DFT results

Compound	Symmetry	Method	Permittivity at 633 nm (ε1)	Permittivity at 633 nm (ε2)
Ca3Ni2Sn7	Cmmm	r²SCAN	-3.1	16
YCu2Ge2	I4/mmm	r²SCAN	-1.1	16
NiCu4Al5	C2/m	r²SCAN	1.9	14
Sr3Pd4Si2	C2/m	r²SCAN	-5.2	9.2
Hf3Ru2Ag	P4/mmm	r²SCAN	1.8	20
Ca3Pd8Au	R3m	r²SCAN	-6.5	15
BaMgRuGa2	P4/mmm	r²SCAN	12	9.7
Ta2Ni9Ga	P4/mmm	r²SCAN	5.3	34
ordered V2Sn0.5Si0.5C	P-6m2	r²SCAN	3.4	19
TlMo3Te3	P6_3/m	r²SCAN+rVV10	20	12
WPt2Cu	P4/mmm	r²SCAN	-2.9	24
ZrCo2Si2	I4/mmm	r²SCAN	0.49	17
Nb5Rh6Au	Immm	r²SCAN	-1.5	33
Ba3Pt4Zn2In2	P-3m1	r²SCAN	-4.7	18
MgAu2Al3	Pmc2_1	r²SCAN	-8.6	22
RhPt3Al	Cmcm	r²SCAN	-8.4	31
Ag4Au3Sn2	C2/m	r²SCAN	-19	14
LaZrGe3	P6_3/mmc	r²SCAN	9.4	22
YMg3Ni2	C2/m	r²SCAN	-6.9	16
Zr2Rh3Cu4	C2/m	r²SCAN	9.6	22
GaHfSe	P4/nmm	r²SCAN	6.2	11
CaPt5As	R-3	r²SCAN	-1.7	25
Pd4PtZn5	P4/mmm	r²SCAN	-5.9	11
SrPdZn2Ga	Imm2	r²SCAN	-14	15
Hf4AlSnN2	P-6m2	r²SCAN	2.3	18
Ca2YGa6	P6/mmm	r²SCAN	-0.83	21
MgRhCu	Imma	r²SCAN	-7.5	18
YScAu2Si2	P3m1	r²SCAN	3.3	30
Sr2CuAg2	C2/m	r²SCAN	-7.1	9.7
MgRuSb	P4/nmm	r²SCAN	5.6	13
TaVFe4	F-43m	r²SCAN	-4.1	30
MgRhPdGe	F-43m	r²SCAN	-0.40	8.6